Computed values

r2SCAN predicts that an ordered alloy with chlorine at a site fraction x = 1/8 on the nitrogen sublattice of titanium nitride (Fm3̄m, no. 225) (neutral Ti8N7Cl cell of symmetry Fm-3m, in tension along [100], other stresses relaxed) has a transverse strain along [010] at 1% tensile strain of -0.2 %, a transverse strain along [010] at 2.5% tensile strain of -0.4 %, a transverse strain along [010] at 5% tensile strain of -0.8 %, a transverse strain along [010] at 7.5% tensile strain of -1.2 %, a transverse strain along [010] at 10% tensile strain of -1.6 % and a transverse strain along [010] at 12.5% tensile strain of -1.9 %. r2SCAN gives an ordered alloy with ruthenium at a site fraction x = 1/16 on the copper sublattice of copper (Fm3̄m, no. 225) (Cu₁₅Ru, no net charge, symmetry Im-3m, stretched along [110], other stresses zero) (remark: run without spin, though a magnetic state lies lower at the highest stress) a strain perpendicular to both the pulling direction and [001] at 10% axial extension of 4.0 %. r2SCAN gives tetragonal zirconium trialuminide (I4/mmm, no. 139) (DO₂₃, stretched along [100] with transverse and shear stresses relaxed) a transverse strain along [010] at 1% tensile strain of -0.3 %, a transverse strain along [010] at 2.5% tensile strain of -0.6 %, a transverse strain along [010] at 5% tensile strain of -1.2 %, a transverse strain along [010] at 7.5% tensile strain of -1.8 % and a transverse strain along [010] at 10% tensile strain of -2.3 %. r2SCAN predicts that tetragonal niobium trialuminide (I4/mmm, no. 139) (TiAl3-type (D022) structure, pulled in tension along [001] under a constant hydrostatic pressure of 8 GPa, other stresses allowed to relax, with stress and strain zeroed at the pressurized state) (remark: past the first instability in r2SCAN) has a strain perpendicular to both the pulling direction and [100] at 20% axial extension of -1.8 %, a strain perpendicular to both the pulling direction and [100] at 22.5% axial extension of -2.0 %, a strain perpendicular to both the pulling direction and [100] at 25% axial extension of -2.1 %, a strain perpendicular to both the pulling direction and [100] at 27.5% axial extension of -2.3 %, a strain perpendicular to both the pulling direction and [100] at 30% axial extension of -2.4 % and a strain perpendicular to both the pulling direction and [100] at 32.5% axial extension of -2.5 %. r2SCAN predicts that cubic silicon carbide (F4̄3m, no. 216) (tensile axis ∥ [221], all other σ_ij = 0) has a strain perpendicular to both the pulling direction and [11̄0] at 15% axial extension of -3.1 %, a strain perpendicular to both the pulling direction and [11̄0] at 17.5% axial extension of -3.3 %, a strain perpendicular to both the pulling direction and [11̄0] at 18.1% axial extension of -3.4 %, a strain perpendicular to both the pulling direction and [11̄0] at 18.8% axial extension of -3.4 % and a strain perpendicular to both the pulling direction and [11̄0] at 20% axial extension of -3.4 %. r2SCAN predicts that Si3N4 (P31c) (α-Si3N4-type structure, in tension along [2-1-10], other stresses relaxed) has a transverse strain along [011̄0] at 15% tensile strain of -4.5 %, a transverse strain along [011̄0] at 17.5% tensile strain of -5.4 %, a transverse strain along [011̄0] at 18.4% tensile strain of -5.7 %, a transverse strain along [011̄0] at 18.8% tensile strain of -5.9 % and a transverse strain along [011̄0] at 19.1% tensile strain of -6.1 %. r2SCAN predicts that cubic palladium (Fm3̄m, no. 225) (tensile axis ∥ [111], all other σ_ij = 0) (remark: a lower, probably false magnetic state was set aside) has a strain perpendicular to both the pulling direction and [11̄0] at 1% axial extension of -0.3 %, a strain perpendicular to both the pulling direction and [11̄0] at 2.5% axial extension of -0.8 %, a strain perpendicular to both the pulling direction and [11̄0] at 5% axial extension of -1.5 % and a strain perpendicular to both the pulling direction and [11̄0] at 7.5% axial extension of -2.0 %. r2SCAN gives hexagonal cadmium selenide (P6₃mc, no. 186) (wurtzite, uniaxial tension along [21̄1̄0], all other stress components relaxed) a transverse strain along [0001] at 15% tensile strain of -4.5 %, a transverse strain along [0001] at 17.5% tensile strain of -5.5 %, a transverse strain along [0001] at 20% tensile strain of -6.6 %, a transverse strain along [0001] at 21.4% tensile strain of -7.1 %, a transverse strain along [0001] at 22% tensile strain of -7.4 % and a transverse strain along [0001] at 22.5% tensile strain of -7.5 %. r2SCAN predicts that BaF2 (Fm-3m) (fluorite-type structure, in tension along [100], other stresses relaxed) (remark: past the first instability in r2SCAN) has a strain perpendicular to both the pulling direction and [010] at 17.5% axial extension of -4.7 %, a strain perpendicular to both the pulling direction and [010] at 20% axial extension of -5.1 %, a strain perpendicular to both the pulling direction and [010] at 22.5% axial extension of -5.5 %, a strain perpendicular to both the pulling direction and [010] at 25% axial extension of -5.7 %, a strain perpendicular to both the pulling direction and [010] at 27.5% axial extension of -5.8 % and a strain perpendicular to both the pulling direction and [010] at 30% axial extension of -6.0 %. r2SCAN gives cubic platinum dialuminide (Fm3̄m, no. 225) (CaF2-type, uniaxial tensile stress along [111] superimposed on a fixed hydrostatic pressure of 8 GPa, other stresses relaxed, stress and strain measured from the pressurized state) (remark: past the first instability in r2SCAN) a transverse strain along [11̄0] at 37.5% tensile strain of -11.2 %. r2SCAN gives hexagonal zinc sulfide (P6₃mc, no. 186) (wurtzite, uniaxial tension along [0001], all other stress components relaxed) a strain perpendicular to both the pulling direction and [21̄1̄0] at 13.3% axial extension of -1.9 % and a strain perpendicular to both the pulling direction and [21̄1̄0] at 15% axial extension of -1.7 %. r2SCAN gives cubic scandium nitride (Fm3̄m, no. 225) (tensile axis ∥ [110], all other σ_ij = 0) (remark: past the first instability in r2SCAN) a strain perpendicular to both the pulling direction and [001] at 37.5% axial extension of 3.3 %. r2SCAN gives cubic magnesium aluminate (Fd3̄m, no. 227) (spinel-type structure, tensile loading in the [100] direction, remaining stresses relaxed to zero) a transverse strain along [010] at 1% tensile strain of -0.4 %, a transverse strain along [010] at 2.5% tensile strain of -0.9 %, a transverse strain along [010] at 5% tensile strain of -1.7 %, a transverse strain along [010] at 7.5% tensile strain of -2.4 %, a transverse strain along [010] at 10% tensile strain of -3.0 % and a transverse strain along [010] at 12.5% tensile strain of -3.6 %. r2SCAN predicts that monoclinic zirconia (P2₁/c, no. 14) (baddeleyite, a < b < c, β = 99°, uniaxial tensile stress along [010]) has a strain perpendicular to both the pulling direction and [100] at 11.2% axial extension of -2.6 %, a strain perpendicular to both the pulling direction and [100] at 11.6% axial extension of -2.5 % and a strain perpendicular to both the pulling direction and [100] at 11.9% axial extension of -2.1 %. r2SCAN gives an ordered alloy with Mg on 1 of 16 Mo sites in Mo (Im-3m) (neutral Mo15Mg cell of symmetry Pm-3m, in tension along [100], other stresses relaxed) a strain perpendicular to both the pulling direction and [010] at 13.6% axial extension of -3.7 %, a strain perpendicular to both the pulling direction and [010] at 15% axial extension of -4.2 % and a strain perpendicular to both the pulling direction and [010] at 17.5% axial extension of -5.2 %. r2SCAN gives Al3Sc (Pm-3m) (L12 structure, in compression along [111], other stresses relaxed) a transverse strain perpendicular to the loading direction and to [11̄0] at 0.8% compressive strain of 0.1 %, a transverse strain perpendicular to the loading direction and to [11̄0] at 2% compressive strain of 0.3 %, a transverse strain perpendicular to the loading direction and to [11̄0] at 4% compressive strain of 0.7 %, a transverse strain perpendicular to the loading direction and to [11̄0] at 6% compressive strain of 1.3 %, a transverse strain perpendicular to the loading direction and to [11̄0] at 8% compressive strain of 1.9 % and a transverse strain perpendicular to the loading direction and to [11̄0] at 10% compressive strain of 2.5 %. r2SCAN predicts that cubic zirconium nitride (Fm3̄m, no. 225) (tensile axis ∥ [210], all other σ_ij = 0) has a strain perpendicular to both the pulling direction and [001] at 1% axial extension of -0.3 %, a strain perpendicular to both the pulling direction and [001] at 2.5% axial extension of -0.8 %, a strain perpendicular to both the pulling direction and [001] at 5% axial extension of -1.5 %, a strain perpendicular to both the pulling direction and [001] at 7.5% axial extension of -2.2 %, a strain perpendicular to both the pulling direction and [001] at 10% axial extension of -2.9 % and a strain perpendicular to both the pulling direction and [001] at 12.5% axial extension of -3.4 %. r2SCAN predicts that an ordered alloy with niobium at a site fraction x = 1/16 on the ruthenium sublattice of ruthenium (P6₃/mmc, no. 194) (cell formula Ru₁₅Nb, SG P6̄m2, charge 0, tensile axis [0001], other σ_ij = 0) has a strain perpendicular to both the pulling direction and [21̄1̄0] at 1% axial extension of -0.2 %, a strain perpendicular to both the pulling direction and [21̄1̄0] at 2.5% axial extension of -0.5 %, a strain perpendicular to both the pulling direction and [21̄1̄0] at 5% axial extension of -1.0 %, a strain perpendicular to both the pulling direction and [21̄1̄0] at 7.5% axial extension of -1.4 %, a strain perpendicular to both the pulling direction and [21̄1̄0] at 8.8% axial extension of -1.6 % and a strain perpendicular to both the pulling direction and [21̄1̄0] at 10% axial extension of -1.8 %. r2SCAN predicts that cubic nickel disilicide (Fm3̄m, no. 225) (C1 (fluorite) structure, fully relaxed tensile deformation in the [110] direction) (remark: past the first instability in r2SCAN) has a transverse strain along [001] at 17.5% tensile strain of -6.3 %, a transverse strain along [001] at 20% tensile strain of -6.4 %, a transverse strain along [001] at 22.5% tensile strain of -6.1 %, a transverse strain along [001] at 25% tensile strain of -5.1 % and a transverse strain along [001] at 27.5% tensile strain of -0.5 %. r2SCAN gives hexagonal zinc oxide (P6₃mc, no. 186) (wurtzite phase, under uniaxial compressive stress in the [101̄0] direction) a transverse strain perpendicular to the loading direction and to [1̄21̄0] at 0.8% compressive strain of 0.2 %, a transverse strain perpendicular to the loading direction and to [1̄21̄0] at 2% compressive strain of 0.5 %, a transverse strain perpendicular to the loading direction and to [1̄21̄0] at 4% compressive strain of 1.0 %, a transverse strain perpendicular to the loading direction and to [1̄21̄0] at 6% compressive strain of 1.3 %, a transverse strain perpendicular to the loading direction and to [1̄21̄0] at 8% compressive strain of 1.4 % and a transverse strain perpendicular to the loading direction and to [1̄21̄0] at 10% compressive strain of 1.5 %. r2SCAN gives cubic beryllium selenide (F4̄3m, no. 216) (tensile axis ∥ [100], all other σ_ij = 0) (remark: past the first instability in r2SCAN) a strain perpendicular to both the pulling direction and [010] at 45% axial extension of -3.3 %, a strain perpendicular to both the pulling direction and [010] at 47.5% axial extension of -3.2 %, a strain perpendicular to both the pulling direction and [010] at 50% axial extension of -3.0 %, a strain perpendicular to both the pulling direction and [010] at 52.5% axial extension of -2.9 %, a strain perpendicular to both the pulling direction and [010] at 55% axial extension of -2.9 % and a strain perpendicular to both the pulling direction and [010] at 57.5% axial extension of -2.9 %. r2SCAN gives cubic tantalum carbide (Fm3̄m, no. 225) (tensile axis ∥ [110], all other σ_ij = 0) (remark: past the first instability in r2SCAN) a strain perpendicular to both the pulling direction and [001] at 25% axial extension of -6.6 %, a strain perpendicular to both the pulling direction and [001] at 27.5% axial extension of -7.0 %, a strain perpendicular to both the pulling direction and [001] at 30% axial extension of -7.5 %, a strain perpendicular to both the pulling direction and [001] at 32.5% axial extension of -7.8 %, a strain perpendicular to both the pulling direction and [001] at 35% axial extension of -8.0 % and a strain perpendicular to both the pulling direction and [001] at 37.5% axial extension of -8.3 %. PBEsol predicts that Ni (Fm-3m) (in tension along [100], other stresses relaxed) (remark: past the first instability in PBEsol) has a strain perpendicular to both the pulling direction and [010] at 30% axial extension of -5.9 %, a strain perpendicular to both the pulling direction and [010] at 32.5% axial extension of -6.2 %, a strain perpendicular to both the pulling direction and [010] at 35% axial extension of -6.3 %, a strain perpendicular to both the pulling direction and [010] at 37.5% axial extension of -6.5 %, a strain perpendicular to both the pulling direction and [010] at 40% axial extension of -6.7 % and a strain perpendicular to both the pulling direction and [010] at 42.5% axial extension of -6.9 %. r2SCAN gives BaSnO3 (Pm-3m) (cubic perovskite structure, in tension along [100], other stresses relaxed) (remark: past the first instability in r2SCAN) a transverse strain along [010] at 7.5% tensile strain of -1.5 %, a transverse strain along [010] at 10% tensile strain of -2.0 %, a transverse strain along [010] at 12.5% tensile strain of -2.3 %, a transverse strain along [010] at 15% tensile strain of -2.7 %, a transverse strain along [010] at 17.5% tensile strain of -3.0 % and a transverse strain along [010] at 20% tensile strain of -3.3 %. r2SCAN predicts that hexagonal pentatitanium trisilicide (P6₃/mcm, no. 193) (Mn₅Si₃-type crystal, [101̄0] tensile test, cell otherwise free to relax) (remark: past the first instability in r2SCAN) has a transverse strain along [1̄21̄0] at 20% tensile strain of -5.1 %, a transverse strain along [1̄21̄0] at 22.5% tensile strain of -5.8 %, a transverse strain along [1̄21̄0] at 25% tensile strain of -6.5 %, a transverse strain along [1̄21̄0] at 27.5% tensile strain of -7.3 % and a transverse strain along [1̄21̄0] at 30% tensile strain of -7.0 %. r2SCAN gives Ag3Sn (Pmmn) (D0a structure, axes b < c < a, in tension along [100], other stresses relaxed) a strain perpendicular to both the pulling direction and [010] at 10% axial extension of -5.0 % and a strain perpendicular to both the pulling direction and [010] at 12.5% axial extension of -7.0 %. r2SCAN gives cubic vanadium (Im3̄m, no. 229) (tensile axis ∥ [111], all other σ_ij = 0) (remark: past the first instability in r2SCAN) a strain perpendicular to both the pulling direction and [11̄0] at 42.5% axial extension of -10.5 %. r2SCAN predicts that rhombohedral germanium telluride (R3m, no. 160) (polar rhombohedral structure, in compression along [0001], other stresses relaxed) (remark: past the first instability in r2SCAN) has a transverse strain perpendicular to the loading direction and to [21̄1̄0] at 20% compressive strain of 6.0 %, a transverse strain perpendicular to the loading direction and to [21̄1̄0] at 22% compressive strain of 6.9 %, a transverse strain perpendicular to the loading direction and to [21̄1̄0] at 24% compressive strain of 7.8 %, a transverse strain perpendicular to the loading direction and to [21̄1̄0] at 26% compressive strain of 8.8 %, a transverse strain perpendicular to the loading direction and to [21̄1̄0] at 28% compressive strain of 9.8 % and a transverse strain perpendicular to the loading direction and to [21̄1̄0] at 30% compressive strain of 10.9 %. r2SCAN gives hexagonal vanadium aluminum carbide (P6₃/mmc, no. 194) (MAX phase, [21̄1̄0] uniaxial tension, transverse stresses relaxed) (remark: run without spin, though a magnetic state lies lower at the highest stress; past the first instability in r2SCAN) a strain perpendicular to both the pulling direction and [0001] at 20% axial extension of -2.3 %, a strain perpendicular to both the pulling direction and [0001] at 22.5% axial extension of -3.1 %, a strain perpendicular to both the pulling direction and [0001] at 25% axial extension of -3.8 % and a strain perpendicular to both the pulling direction and [0001] at 27.5% axial extension of -9.0 %.